First-principles data

According to r2SCAN+rVV10, an isolated Ir atom on suspended defect-free single-layer 2H-MoS2, strained 4% biaxially in tension (at the transition state for passing through) has a distance from the sheet's mid-plane of 1.08 Å, a Bader charge of Ir of 0.09 e, a Hirshfeld moment of Ir of 0.03 μB, a net spin moment of 1 μB, a shortest Ir-Mo distance of 2.24 Å and a shortest Ir-S distance of 2.30 Å.
According to r2SCAN+rVV10, one Fe atom on suspended single-layer 1H-MoSe2 with two adjacent Se2 double vacancies, each an empty column (where it lands) (remark: this method missed its lab check) has a distance from the sheet's mid-plane of 1.41 Å.
According to r2SCAN+rVV10, lone cobalt adatom on suspended monolayer graphene with a carbon monovacancy (where it lands) (remark: this method missed its lab check) has a distance from the sheet's mid-plane of 1.05 Å.
At the r2SCAN+rVV10 level, isolated Ni atom on suspended pristine graphene (at the transition state for passing through) shows a distance from the sheet's mid-plane of 0.00 Å, a Bader charge of Ni of 0.79 e, a shortest Ni-C distance of 1.82 Å and a deformation energy of the sheet of 13.56 eV.
At the r2SCAN+rVV10 level, one Fe atom on suspended single-layer 1H-MoS2 with two adjacent S2 double vacancies, each an empty column (where it lands) (remark: this method missed its lab check) shows a distance from the sheet's mid-plane of 1.69 Å.
At the r2SCAN+rVV10 level, one Mn atom on free-standing graphene with a single C vacancy, at 6% biaxial tension (where it lands) (remark: this method missed its lab check) shows a distance from the sheet's mid-plane of 0.77 Å.
According to r2SCAN+rVV10, one He atom on free-standing pristine monolayer 1T-HfS2 (at the transition state for passing through) (remark: bonds of the sheet break open) has a distance from the sheet's mid-plane of 0.27 Å, a Bader charge of He of -0.09 e, a shortest distance from the guest He to the sheet's Hf of 2.00 Å, a widening of the opening (mean in-plane move of the nearest atoms away from the guest) of 0.33 Å, a largest displacement of an atom of the sheet of 0.74 Å and a deformation energy of the sheet of 1.29 eV.
At the r2SCAN+rVV10 level, one Rh atom on suspended single-layer 1H-MoTe2 with two vertically aligned Te vacancies, one per face (at the transition state for passing through) shows a distance from the sheet's mid-plane of 1.42 Å, a Bader charge of Rh of -0.56 e, a Hirshfeld moment of Rh of 0.49 μB, a net spin moment of 1 μB, a shortest Rh-Mo distance of 2.47 Å and a deformation energy of the sheet of 1.54 eV.
At the r2SCAN+rVV10 level, one Pb atom on defect-free freestanding single-layer 1H-MoTe2 (where it lands) (remark: this method missed its lab check) shows a distance from the sheet's mid-plane of 4.64 Å.
According to r2SCAN+rVV10, single Y atom on freestanding pristine hexagonal bilayer SiO2 (where it lands) (remark: this method missed its lab check) has a distance from the sheet's mid-plane of 2.68 Å.
According to r2SCAN+rVV10, a single Ag atom on unsupported pristine single-layer graphene at 6% equibiaxial tensile strain (at the transition state for passing through) has a distance from the sheet's mid-plane of 0.17 Å, a Bader charge of Ag of 0.61 e, a Hirshfeld moment of Ag of 0.27 μB, a net spin moment of 1 μB, a shortest Ag-C distance of 1.97 Å and a deformation energy of the sheet of 9.75 eV.
According to r2SCAN+rVV10, one Rh atom on free-standing graphene with a Stone-Wales defect (at the transition state for passing through) (remark: the atom heals the defect) has a distance from the sheet's mid-plane of 0.69 Å, a Bader charge of Rh of 0.50 e, a Hirshfeld moment of Rh of 0.03 μB, a net spin moment of 1 μB, a shortest Rh-C distance of 1.85 Å and a deformation energy of the sheet of 8.08 eV.